compound & symmetry & method & formation energy per atom [eV atom⁻¹] \\
\hline
GaGe & No. 63 & DFT-r2SCAN & 0.21 \\
Tl2AgGa3Al4S12 & P1 & DFT-r2SCAN & -0.96 \\